{"compound": "DyCoSi3", "space_group": "I4mm", "method": "a learned potential", "energy of the lowest competing structure found in a search relative to this crystal (both relaxed with a machine-learning potential, not DFT) [meV/atom]": 33}